Within r2SCAN+rVV10, HfCl4 adsorbed on a full inhibitor layer of pyridine (bound by pyridine → C5H4N* + ½ H2; 4.7 per nm²) on Cu (111), bare (in-plane cell area 1.48 nm²) is found to have a shortest distance from the molecule's Hf to an inhibitor's H of 3.07 Å, a height of the precursor's Hf above the undisturbed layer's top heavy atom of 3.6 Å and a net Bader charge of the adsorbed molecule of -0.15 e.
(cyclopentadienyl)tris(dimethylamido)hafnium adsorbed on a full inhibitor layer of 1-hexyne (bound by BuCCH → C6H9* + ½ H2; 6.3 per nm²), less one molecule per cell, on Ru (0001), bare (in-plane cell area 1.57 nm²) was studied in r2SCAN+rVV10, where its shortest distance from the molecule's Hf to an inhibitor's H equals 3.48 Å, its height of the precursor's Hf above the undisturbed layer's top heavy atom equals 3.8 Å and its net Bader charge of the adsorbed molecule equals 0.02 e.
Within r2SCAN+rVV10, HfCl4 adsorbed on a full inhibitor layer of ethanethiol (bound by EtSH → C2H5S* + ½ H2; 6.1 per nm²), less one molecule per cell, on W (110), bare (in-plane cell area 1.48 nm²) (remark: it binds more strongly between the inhibitors) is found to have a shortest distance from the molecule's Hf to an inhibitor's H of 3.16 Å, a height of the precursor's Hf above the undisturbed layer's top heavy atom of 1.4 Å and a net Bader charge of the adsorbed molecule of -0.08 e.